Task: estimate the MEAM (force field) result for PdNi (R-3m) (under biaxial strain of +0.75% in the (0001) plane).
Answer: elastic strain energy 1.500 meV atom⁻¹ and mean in-plane normal stress in the tension-positive convention 2.372 GPa

Q: What does DFT (PBEsol) give for rock-salt PbSe (Fm-3m) (under biaxial strain of +1% in the (111) plane)?
A: The elastic strain energy is 1.348 meV atom⁻¹ and the mean in-plane normal stress in the tension-positive convention is 0.712 GPa.

Q: What does MACE-MPA-0 (machine-learned potential) give for Hf2Si2SeS (P4mm) (ε = +1.5% along [001], all other strain components zero)?
A: The elastic strain energy is 1.831 meV atom⁻¹ and the uniaxial stress (tension positive) is 2.106 GPa.

Q: What does DFT (PBE) give for InCuGa2O4 (P-6m2) (under biaxial strain of +0.8% in the (10-10) plane)?
A: The elastic strain energy is 1.514 meV atom⁻¹ and the mean in-plane normal stress in the tension-positive convention is 2.391 GPa.

Q: What does PET-MAD-S 1.6 (machine-learned potential) give for PdIn (Pm-3m) (+3% biaxial strain in the (001) plane)?
A: The elastic strain energy is 4.788 meV atom⁻¹ and the mean in-plane normal stress in the tension-positive convention is 1.680 GPa.

Q: What does DFT (PBEsol) give for Cd2ZnTe3 (Imm2) (ε = +1.5% along [001], all other strain components zero)?
A: The elastic strain energy is 1.297 meV atom⁻¹ and the uniaxial stress (tension positive) is 0.863 GPa.

Task: estimate the MACE-MPA-0 (machine-learned potential) result for TaNbN2 (P-6m2) (+1.2% [1-100] uniaxial strain).
Answer: elastic strain energy 2.595 meV atom⁻¹ and uniaxial stress (tension positive) 6.390 GPa

Task: estimate the DFT (PBE) result for Co2GeSi (P2_1) (+5.4% shear deformation between [010] and [100]).
Answer: elastic strain energy 10.80 meV atom⁻¹ and shear stress τ 5.469 GPa

Q: What does r2SCAN+rVV10 give for InGaSb2 (P3m1) (-3% biaxial strain in the (0001) plane)?
A: The elastic strain energy is 20.19 meV atom⁻¹ and the mean in-plane normal stress in the tension-positive convention is -3.559 GPa.

Task: estimate the DFT (PBEsol) result for Ti3Co2NiSi3 (Amm2) (ε = +3% along [100], all other strain components zero) (remark: doubtful).
Answer: elastic strain energy 9.876 meV atom⁻¹

Q: What does rigid-ion Morse (force field) give for SnSi2O6 (C2) ((010) in-plane biaxial strain of +2.4%, no out-of-plane cell relaxation) (remark: doubtful: it relaxed to a cell whose proportions differ from the given one's by over 8%)?
A: The elastic strain energy is 3.962 meV atom⁻¹ and the mean in-plane normal stress in the tension-positive convention is 1.872 GPa.

Task: estimate the WC result for Ga5PAs4 (I-4) (+1.5% biaxial strain in the (001) plane).
Answer: elastic strain energy 3.531 meV atom⁻¹ and mean in-plane normal stress in the tension-positive convention 1.666 GPa

Task: estimate the DFT (LDA) result for Sn2Ge2SSe3 (R-3m) (under biaxial strain of +1.6% in the (0001) plane).
Answer: elastic strain energy 3.246 meV atom⁻¹ and mean in-plane normal stress in the tension-positive convention 1.495 GPa

Q: What does CHGNet 0.3.0 (machine-learned potential) give for Pb2SeS (P4/mmm) (+1.6% [001] uniaxial strain)?
A: The elastic strain energy is 0.269 meV atom⁻¹ and the uniaxial stress (tension positive) is 0.152 GPa.

Q: What does DFT (PBEsol) give for SnSiGe2 (I-42d) (+3% biaxial strain in the (001) plane)?
A: The elastic strain energy is 14.16 meV atom⁻¹ and the mean in-plane normal stress in the tension-positive convention is 3.002 GPa.

Task: estimate the PET-MAD-S 1.6 (machine-learned potential) result for MgAg2In (Fm-3m) (-4.5% [111] uniaxial strain).
Answer: elastic strain energy 17.38 meV atom⁻¹ and uniaxial stress (tension positive) -7.113 GPa